Computed values

DFT (PBEsol) predicts that a (100) slab of MgZn2S2Se (Imm2) (3.9 Å thick film) has an electron affinity of 3.3 eV.
r²SCAN+D3(BJ) gives a (010) slab of K2PdF3Br (Amm2) (19.8 Å thick film) an electron affinity of 3.9 eV.
DFT (r2SCAN) gives a nanosheet of In3Ga3SSe5 (remark: doubtful) an electron affinity of 4.1 eV.
HISS predicts that a (100) slab of Mg2ZnN2 (C2/m) (9.3 Å thick film) has an electron affinity of 3.1 eV.
hybrid DFT (HSE06) predicts that a (001) slab of pyroxene-type BiGaO3 (5.0 Å thick film) has an electron affinity of 2.3 eV.
hybrid DFT (HSE06) predicts that a (010) slab of Y5ScN6 (C2/m) (15.3 Å thick film) has an electron affinity of 1.9 eV.
r²SCAN+D3(BJ) predicts that a (100) slab of ordered Mg0.4Zn0.6S (I-4m2) (7.7 Å thick film) has an electron affinity of 3.2 eV.
hybrid DFT (HSE06) gives the (0001) surface of U2N3 (P-3m1) (5.7 Å film) (remark: doubtful) an electron affinity of 3.4 eV.
DFT (PBEsol) predicts that the (100) surface of KNaSmNbO5 (P4/nmm) (8.5 Å film) has an electron affinity of 2.9 eV.
DFT (r2SCAN) predicts that a (10-10) slab of CmCl3 (P63/m) (12.7 Å thick film) has an electron affinity of 4.4 eV.
r²SCAN+D3(BJ) gives a nanosheet of TiMoS4 (Cm) (1-layer slab) an electron affinity of 6.1 eV.
DFT (PBEsol) predicts that a (010) slab of Ga2NP (Cm) (8.8 Å thick film) has an electron affinity of 4.4 eV.